First-principles data

When an interstitial Ir atom in OSG (SiCOH) with two methyl groups per three Si atoms (in the 0 charge state, mean over the most stable site of each cell) is calculated with DFT (r2SCAN) (remark: not checked against measurements; the glass is a bond-switching model), the solution energy (against bulk Ir) is 3.95 eV and the solution energy (against a free Ir atom) is -3.15 eV.
We ran RPBE on rescaled r2SCAN geometries on N trapped at a vacancy of Al in Al3Sc (Pm-3m) (N next to 3 Al and 2 Sc, including the vacancy's formation, N taken from N2 gas, removed Al referred to the pure element) (remark: not checked against measurements) and found that its solution energy (without zero-point energy) is 0.59 eV and its solution energy (with zero-point energy from r2SCAN) is 0.61 eV.
We ran r2SCAN+rVV10 on one Ar atom in amorphous SiOₓ with x = 1.75 (modelled as Si40O70) (at one cell's lowest site, centred 3.25 Å from the nearest atom of the undisturbed glass, closest contact Ar to O 3.28 Å) (remark: not checked against measurements; the glass is a bond-switching model) and found that its solution energy (from the free gas, negative if bound) is -0.26 eV and its zero-point correction to the solution energy is 0.01 eV.
When one CO2 molecule in organosilicate glass (SiCOH) with one methyl group to three Si (modelled as Si30C10O55H30) (at one cell's lowest site, centred 2.87 Å from the nearest atom of the undisturbed glass, closest contact O to H 2.83 Å) is calculated with r2SCAN on r2SCAN+rVV10 geometries (remark: not checked against measurements; the glass is a bond-switching model), the solution energy (from the free gas, negative if bound) is -0.16 eV.
We ran r2SCAN on r2SCAN+rVV10 geometries on one HCl molecule in Si4O5N2 with an amorphous structure (lowest-energy interstitial site of one cell, centre 3.09 Å from the nearest pristine host atom, shortest contact with the host H···O 1.89 Å) (remark: not checked against measurements; a learned potential made the glass; for the intact gas, which may also react with the glass) and found that its solution energy (from the free gas, negative if bound) is -0.20 eV.
When Zr on Al's site in TiAl3 (I4/mmm) (the lowest of the inequivalent sites) is calculated with optB86b-vdW on r2SCAN geometries (remark: not checked against measurements), the solution energy (against bulk Zr and bulk Al) is 0.45 eV.
We ran PBEsol on rescaled r2SCAN geometries on F trapped at a vacancy of Al in TiAl (P4/mmm) (F next to 4 Ti, including the vacancy's formation, F taken from F2 gas, removed Al referred to the pure element) (remark: not checked against measurements; run without spin, though r2SCAN would give the crystal moments) and found that its solution energy (without zero-point energy) is -1.00 eV and its solution energy (with zero-point energy from r2SCAN) is -0.97 eV.
We ran rev-vdW-DF2 on r2SCAN+rVV10 geometries on one H2O molecule in amorphous Ta2O5 (at one cell's lowest site, centred 2.19 Å from the nearest atom of the undisturbed glass, closest contact H to O 2.04 Å) (remark: not checked against measurements; a learned potential made the glass; for the intact gas, which may also react with the glass) and found that its solution energy (from the free gas, negative if bound) is -0.64 eV.
We ran PBEsol on r2SCAN geometries on a Mn-for-Ni substitution in nickel monoaluminide (Pm-3m, cubic) (chemical-potential range limited by precipitation of the pure elements or by vacancies forming spontaneously, without other compounds as competing phases) (remark: not checked against measurements) and found that its solution energy (Ni-rich, Mn from bulk Mn) is 1.32 eV and its solution energy (Al-rich, Mn from bulk Mn) is 0.20 eV.
When one Kr atom in Si3N4 with an amorphous structure (lowest-energy interstitial site of one cell, centre 2.33 Å from the nearest pristine host atom, shortest contact with the host Kr···N 2.60 Å) is calculated with PBE0-D3(BJ) on r2SCAN+rVV10 geometries (remark: not checked against measurements; a learned potential made the glass), the solution energy (from the free gas, negative if bound) is 1.88 eV.
When a Nb-for-Si substitution in titanium disilicide (Fddd, orthorhombic) (chemical-potential range limited by precipitation of the pure elements or by vacancies forming spontaneously, without other compounds as competing phases) is calculated with RPBE on r2SCAN geometries (remark: not checked against measurements), the solution energy (Ti-rich, Nb from bulk Nb) is 0.64 eV and the solution energy (Si-rich, Nb from bulk Nb) is 1.41 eV.
When a Mn-for-Cu substitution in copper dialuminide (I4/mcm, tetragonal) (chemical-potential range limited by precipitation of the pure elements or by vacancies forming spontaneously, without other compounds as competing phases) is calculated with PBEsol on r2SCAN geometries (remark: not checked against measurements), the solution energy (Cu-rich, Mn from bulk Mn) is 0.39 eV and the solution energy (Al-rich, Mn from bulk Mn) is -0.13 eV.
We ran r2SCAN+rVV10 on one Ne atom in SiO2 in a low-density amorphous state (lowest-energy interstitial site of one cell, centre 3.08 Å from the nearest pristine host atom, shortest contact with the host Ne···O 3.08 Å) (remark: not checked against measurements; the glass is a bond-switching model) and found that its solution energy (from the free gas, negative if bound) is -0.13 eV and its zero-point correction to the solution energy is 0.01 eV.
When a Cu-for-Co substitution in cobalt disilicide (Fm-3m, cubic) is calculated with PBEsol on r2SCAN geometries (remark: not checked against measurements), the solution energy (against bulk Cu and bulk Co) is 1.34 eV.
When one CO2 molecule in organosilicate glass (SiCOH) with CH2 as a quarter of its bridges (modelled as Si32C16O48H32) (at one cell's lowest site, centred 2.7 Å from the nearest atom of the undisturbed glass, closest contact O to H 2.53 Å) is calculated with rev-vdW-DF2 on r2SCAN+rVV10 geometries (remark: not checked against measurements; the glass is a bond-switching model), the solution energy (from the free gas, negative if bound) is -0.36 eV.
When a B interstitial in titanium carbide (Fm-3m, cubic) (energetically preferred site, surrounded by 4 C and 4 Ti, B chemical potential from rhombohedral α-B) is calculated with DFT (r2SCAN) (remark: not checked against measurements), the solution energy (without zero-point energy) is 1.96 eV.